DFT results

Cm3NbO7 (space group C2221) was studied in r2SCAN, where its largest atomic moment equals 6.43 μB, its magnetisation equals 0.00 T and its lead of parallel spins over the best other order equals -21 meV per magnetic atom.
Ag$_{12}$Cd$_{5}$HfSn$_{5}$TcTe$_{12}$Se$_{12}$ (space group C2, #5) was studied in r2SCAN+rVV10, where its largest atomic moment equals 3.15 μB, its magnetisation equals 0.00 T and its lead of parallel spins over the best other order equals -12 meV per magnetic atom.
Within r2SCAN, Mo2Mn6Si2B3 (space group Pmmn) is found to have a largest atomic moment of 3.18 μB, a magnetisation of 0.00 T, a size of the spin polarisation at Fermi level of 0.00 % and a lead of parallel spins over the best other order of -28 meV per magnetic atom.
lanthanum niobium oxide (La$_{6}$NbO$_{12}$) (space group R$\bar{3}$, #148) was studied in PBEsol, where its largest atomic moment equals 0.14 μB, its magnetisation equals 0.04 T, its size of the spin polarisation at Fermi level equals 91 % and its lead of parallel spins over the best other order equals 6 meV per magnetic atom.
Within r2SCAN, KNb2N3 (space group R-3m) (remark: the magnetic order is undecided) is found to have a largest atomic moment of 0.06 μB, a magnetisation of 0.04 T, a size of the spin polarisation at Fermi level of 19 % and a lead of parallel spins over the best other order of 1 meV per magnetic atom.
Ba4RuO6 (space group I4/mmm) was studied in r2SCAN (remark: the magnetic order is undecided), where its largest atomic moment equals 1.10 μB, its magnetisation equals 0.12 T, its size of the spin polarisation at Fermi level equals 91 % and its lead of parallel spins over the best other order equals 0.0 meV per magnetic atom.
Within r2SCAN, the Mn-Ru-Ga compound MnRu$_{2}$Ga$_{3}$ (space group C2, #5) is found to have a largest atomic moment of 3.74 μB, a magnetisation of 0.00 T, a size of the spin polarisation at Fermi level of 0.00 % and a lead of parallel spins over the best other order of -26 meV per magnetic atom.
Cr3SbO6 (space group P2/c) was studied in r2SCAN+U, where its largest atomic moment equals 2.41 μB, its magnetisation equals 0.00 T and its lead of parallel spins over the best other order equals -49 meV per magnetic atom.
titanium difluoride (space group Pnma, #62) was studied in r2SCAN, where its largest atomic moment equals 1.35 μB, its magnetisation equals 0.00 T and its lead of parallel spins over the best other order equals -12 meV per magnetic atom.
Mg7Hg8TcSe8S8 (space group R3m) was studied in r2SCAN+rVV10, where its largest atomic moment equals 3.29 μB, its magnetisation equals 0.00 T and its lead of parallel spins over the best other order equals -10 meV per magnetic atom.
iron nickel arsenide (FeNiAs) (space group Pm, #6) was studied in r2SCAN, where its largest atomic moment equals 2.89 μB, its magnetisation equals 0.00 T, its size of the spin polarisation at Fermi level equals 0.00 % and its lead of parallel spins over the best other order equals -73 meV per magnetic atom.
Within r2SCAN, scandium niobium oxide (Sc$_{3}$NbO) (space group Pm$\bar{3}$m, #221) is found to have a largest atomic moment of 0.60 μB, a magnetisation of 0.14 T, a size of the spin polarisation at Fermi level of 45 % and a lead of parallel spins over the best other order of 25 meV per magnetic atom.